Simulation summary

Compound  Symmetry  System  Theory  Remark  ΔH_f [eV per atom]
orthorhombic Mo8TaTi3  Immm  -  DFT-HSE06  doubtful: it includes the strain energy of another functional's geometry  -0.15
monoclinic Sn2CoCu4S7  C2  -  r²SCAN+rVV10  not the ground state; doubtful: it includes the strain energy of another functional's geometry  -0.51
monoclinic MnMg5S6  C2/m  -  SevenNet-0 (machine-learned potential)  -  -1.26
monoclinic PtNi3Rh  Cm  -  DFT-r2SCAN  -  -0.05
monoclinic CaKBrI2  P21/m  -  DFT (LDA)  doubtful: it includes the strain energy of another functional's geometry  -2.11
Cs2PtF6  P-3m1  -  DFT-PBEsol  -  -2.18
tetragonal ordered BaMg0.5Zn1.5Si2  P-4m2  -  DFT-r2SCAN  -  -0.31
cubic ordered Cs0.5Rb0.5VN2  F-43m  -  DFT-HSE06  -  -0.84
monoclinic ordered NbMo0.5W0.5Se4  Pm  -  r²SCAN+D3(BJ)  -  -0.82
rhombohedral Nb3Hf3Si2  R-3  -  DFT-PBEsol  -  -0.35
triclinic ReNbS4  P-1  two-dimensional structure, 1 layer  rVV10  -  -0.79
tetragonal Al5AuRu4  P4/mmm  -  r²SCAN+rVV10  doubtful: it includes the strain energy of another functional's geometry  -0.69
hexagonal Sn3AuCa3Ge2  P-62m  -  DFT-r2SCAN  -  -0.57
Ca2Ag3AuSi2S8  P2  -  PET-OMAD-S (machine-learned potential)  -  -0.82
orthorhombic AgMo3  Cmmm  -  PET-OMat-S (machine-learned potential)  -  0.24
VCrCl4I2  C2/m  -  DFT-r2SCAN  not the ground state; doubtful: it includes the strain energy of another functional's geometry  -1.29